First-principles data

| Compound | System | Theory | Energy of the S = 0 state relative to the broken-symmetry S = 0 state [kJ/mol] | Energy of the S = 1 state relative to the broken-symmetry S = 0 state [kJ/mol] | Energy of the S = 2 state relative to the broken-symmetry S = 0 state [kJ/mol] | Energy of the S = 3 state relative to the broken-symmetry S = 0 state [kJ/mol] | Energy of the S = 4 state relative to the broken-symmetry S = 0 state [kJ/mol] | Energy of the S = 5 state relative to the broken-symmetry S = 0 state [kJ/mol] |
|---|---|---|---|---|---|---|---|---|
| gaseous Fe2(StBu)2(NO)4 | from the crystal with space group C2/m, 1 formula unit per primitive cell | r2SCAN on an unrelaxed geometry taken from a crystal | 15 | 74 | 237 | 400 | 563 | 731 |